First-principles data

Within harmonic transition-state theory on r²SCAN+rVV10//rev-vdW-DF2, Rh(C2H4)2(acac)* → Rh(C2H4)2* + acac* on Rh(111) (acac: acetylacetonate) (remark: the same calculation in rev-vdW-DF2 missed its lab check on barriers; it probably has a faster way to split; the slab's lower magnetic state isn't used) is found to have a log10 of the rate constant of the forward reaction in s⁻¹ at 200 °C of 7.9, a log10 of the rate constant of the forward reaction in s⁻¹ at 300 °C of 8.9, a log10 of the rate constant of the forward reaction in s⁻¹ at 400 °C of 9.7, a 300 °C reverse rate constant per site at unit coverages, log10(k/s⁻¹) of 7.0 and a reactive sticking coefficient at 300 °C (log10) of 0.0.
*SiH3CH2CHCH2 → *CH2CHCH2 + *SiH3 on the Si-terminated (111) facet of CoSi2 was studied in harmonic transition-state theory on r²SCAN+rVV10//rev-vdW-DF2 (remark: the same calculation in rev-vdW-DF2 missed its lab check on barriers), where its log10 of the rate constant of the forward reaction in s⁻¹ at 200 °C equals -1.1, its log10 of the rate constant of the forward reaction in s⁻¹ at 300 °C equals 1.3, its log10 of the rate constant of the forward reaction in s⁻¹ at 400 °C equals 2.9, its 300 °C reverse rate constant per site at unit coverages, log10(k/s⁻¹) equals -6.7 and its reactive sticking coefficient at 300 °C (log10) equals -8.4.
Within harmonic transition-state theory on r²SCAN+rVV10//rev-vdW-DF2, the reaction CH2C(C)C(C)CHO* + O* → CH2C(C)C(C)CO* + OH* on Ru(0001) (remark: the same calculation in rev-vdW-DF2 missed its lab check on barriers) is found to have a log10 of the forward rate constant in s⁻¹ at 200 °C, per site at unit coverages of -6.0, a log10 of the forward rate constant in s⁻¹ at 300 °C, per site at unit coverages of -2.6, a log10 of the forward rate constant in s⁻¹ at 400 °C, per site at unit coverages of -0.2 and a 300 °C reverse rate constant per site at unit coverages, log10(k/s⁻¹) of 4.3.
Within harmonic transition-state theory on r²SCAN+rVV10//rev-vdW-DF2, the reaction CH3CH2C(O)CCHC* → CH3CHC(O)CCHC* + H* on Mo(110) (remark: the same calculation in rev-vdW-DF2 missed its lab check on barriers) is found to have a log10 of the rate constant of the forward reaction in s⁻¹ at 200 °C of 6.2, a log10 of the rate constant of the forward reaction in s⁻¹ at 300 °C of 7.3, a log10 of the rate constant of the forward reaction in s⁻¹ at 400 °C of 8.1 and a 300 °C reverse rate constant per site at unit coverages, log10(k/s⁻¹) of 4.8.
CCHCHCHC(C)O* dissociation to CCHCHCC(C)O* + H* at the (211) surface of iridium was studied in harmonic transition-state theory on rev-vdW-DF2 (remark: this method missed its lab check on barriers), where its log10 of the rate constant of the forward reaction in s⁻¹ at 200 °C equals 5.8, its log10 of the rate constant of the forward reaction in s⁻¹ at 300 °C equals 7.1, its log10 of the rate constant of the forward reaction in s⁻¹ at 400 °C equals 8.0 and its 300 °C reverse rate constant per site at unit coverages, log10(k/s⁻¹) equals 4.7.
the breakdown of surface-bound Al(C2H5)3 to adsorbed Al(C2H5)2 and C2H5 fragments on Al-terminated θ-CuAl2(001) already covered by 2.2 × 10¹⁴ acac ligands/cm² (1.83 nm² cell, acac: acetylacetonate) was studied in harmonic transition-state theory on rev-vdW-DF2 (remark: this method missed its lab check on clean surfaces' barriers; the surface itself rearranges; the layer rearranges into a higher form than its reference, and a lower one may exist; the layer has a lower arrangement that the search missed; only an estimate, as no saddle converged; may be too fast, as any rise to the separated fragments isn't counted), where its log10 of the rate constant of the forward reaction in s⁻¹ at 200 °C equals 5.3, its log10 of the rate constant of the forward reaction in s⁻¹ at 300 °C equals 6.3 and its log10 of the rate constant of the forward reaction in s⁻¹ at 400 °C equals 7.1.
the reaction SiN(CH3)2* → N(CH3)2* + Si* on Ni/Si-terminated NiSi(111) was studied in harmonic transition-state theory on r²SCAN+rVV10//rev-vdW-DF2 (remark: the same calculation in rev-vdW-DF2 missed its lab check on barriers), where its log10 of the rate constant of the forward reaction in s⁻¹ at 200 °C equals 8.2, its log10 of the rate constant of the forward reaction in s⁻¹ at 300 °C equals 9.1, its log10 of the rate constant of the forward reaction in s⁻¹ at 400 °C equals 9.8 and its 300 °C reverse rate constant per site at unit coverages, log10(k/s⁻¹) equals 5.0.
the CH3NH2* fragmentation step giving CH3* + NH2* on an Al3Sc(111) slab with an Al/Sc mixed termination was studied in harmonic transition-state theory on rev-vdW-DF2 (remark: this method missed its lab check on barriers), where its log10 of the rate constant of the forward reaction in s⁻¹ at 200 °C equals -4.6, its log10 of the rate constant of the forward reaction in s⁻¹ at 300 °C equals -1.5, its log10 of the rate constant of the forward reaction in s⁻¹ at 400 °C equals 0.8, its 300 °C reverse rate constant per site at unit coverages, log10(k/s⁻¹) equals -7.4 and its reactive sticking coefficient at 300 °C (log10) equals -8.1.
the decomposition of adsorbed CH3NCH2 to adsorbed CH3NCH and adsorbed H on the nitrogen-terminated (10-11) face of ε-TaN was studied in harmonic transition-state theory on optB88-vdW//rev-vdW-DF2 (remark: the same calculation in rev-vdW-DF2 missed its lab check on barriers), where its log10 of the rate constant of the forward reaction in s⁻¹ at 200 °C equals 8.9, its log10 of the rate constant of the forward reaction in s⁻¹ at 300 °C equals 9.6, its log10 of the rate constant of the forward reaction in s⁻¹ at 400 °C equals 10.1, its 300 °C reverse rate constant per site at unit coverages, log10(k/s⁻¹) equals 2.6 and its reactive sticking coefficient at 300 °C (log10) equals 0.0.
Within harmonic transition-state theory on r²SCAN+rVV10//rev-vdW-DF2, the reaction Al(CH3CH(CH2)CH3)2(CH2CHCH2)* → Al(CH3CH(CH2)CH3)2* + CH2CHCH2* on Al/Co-terminated CoAl(110) (remark: the same calculation in rev-vdW-DF2 missed its lab check on barriers; a bond is so stretched that an adsorbate may be little more than its pieces; the program warned about an electronic state; no saddle, as the path falls straight to the products; the slab's lower magnetic state isn't used) is found to have a log10 of the rate constant of the forward reaction in s⁻¹ at 200 °C of 12.4, a log10 of the rate constant of the forward reaction in s⁻¹ at 300 °C of 12.5 and a log10 of the rate constant of the forward reaction in s⁻¹ at 400 °C of 12.6.
Within harmonic transition-state theory on RPBE//rev-vdW-DF2, the reaction Ru(tmm)(CO)* → Ru(CO)* + tmm* on Ru/Si-terminated CsCl-type RuSi(110) (tmm: trimethylenemethane) (remark: the barrier may be too low, as DFT didn't follow the whole path; DFT didn't follow the whole path) is found to have a log10 of the rate constant of the forward reaction in s⁻¹ at 200 °C of -7.4, a log10 of the rate constant of the forward reaction in s⁻¹ at 300 °C of -3.8, a log10 of the rate constant of the forward reaction in s⁻¹ at 400 °C of -1.3 and a 300 °C reverse rate constant per site at unit coverages, log10(k/s⁻¹) of 2.7.
the transfer of one CH3CH(CH3)O ligand from adsorbed Ti(CH3CH(CH3)O)(NH3) onto the N/Ti-terminated TiN(100) surface to leave adsorbed Ti(NH3) was studied in harmonic transition-state theory on optB88-vdW//rev-vdW-DF2 (remark: the same calculation in rev-vdW-DF2 missed its lab check on barriers), where its log10 of the rate constant of the forward reaction in s⁻¹ at 200 °C equals -0.7, its log10 of the rate constant of the forward reaction in s⁻¹ at 300 °C equals 1.9 and its log10 of the rate constant of the forward reaction in s⁻¹ at 400 °C equals 3.7.
Within harmonic transition-state theory on r²SCAN+rVV10//rev-vdW-DF2, *CH3C(CH)CH2 → *CH3C(CH)CH + *H on the Al/Ir-terminated IrAl(110) facet (remark: the same calculation in rev-vdW-DF2 missed its lab check on barriers) is found to have a log10 of the rate constant of the forward reaction in s⁻¹ at 200 °C of 11.1, a log10 of the rate constant of the forward reaction in s⁻¹ at 300 °C of 11.6, a log10 of the rate constant of the forward reaction in s⁻¹ at 400 °C of 11.9 and a 300 °C reverse rate constant per site at unit coverages, log10(k/s⁻¹) of 6.5.
the reaction HCN* → CN* + H* on Si-terminated Mo5Si3(110) was studied in harmonic transition-state theory on RPBE//rev-vdW-DF2 (remark: a much lower path may exist), where its log10 of the rate constant of the forward reaction in s⁻¹ at 200 °C equals 5.4, its log10 of the rate constant of the forward reaction in s⁻¹ at 300 °C equals 6.8, its log10 of the rate constant of the forward reaction in s⁻¹ at 400 °C equals 7.9, its 300 °C reverse rate constant per site at unit coverages, log10(k/s⁻¹) equals 2.4 and its reactive sticking coefficient at 300 °C (log10) equals -2.9.
HN(CH3)2* -> N(CH3)2* + H* on δ-Ni2Si(100) with Ni termination, in the b < a < c setting was studied in harmonic transition-state theory on r²SCAN+rVV10//rev-vdW-DF2 (remark: the same calculation in rev-vdW-DF2 missed its lab check on barriers), where its log10 of the rate constant of the forward reaction in s⁻¹ at 200 °C equals -2.2, its log10 of the rate constant of the forward reaction in s⁻¹ at 300 °C equals 0.3, its log10 of the rate constant of the forward reaction in s⁻¹ at 400 °C equals 2.1, its 300 °C reverse rate constant per site at unit coverages, log10(k/s⁻¹) equals 2.7 and its reactive sticking coefficient at 300 °C (log10) equals -2.3.
CH4_ads → CH3_ads + H_ads on silicon-terminated Mo3Si(110) was studied in harmonic transition-state theory on rev-vdW-DF2 (remark: this method missed its lab check on barriers; the barrier may be too low, as DFT didn't follow the whole path), where its log10 of the rate constant of the forward reaction in s⁻¹ at 200 °C equals -0.2, its log10 of the rate constant of the forward reaction in s⁻¹ at 300 °C equals 1.5, its log10 of the rate constant of the forward reaction in s⁻¹ at 400 °C equals 2.7, its 300 °C reverse rate constant per site at unit coverages, log10(k/s⁻¹) equals 5.2 and its reactive sticking coefficient at 300 °C (log10) equals -9.8.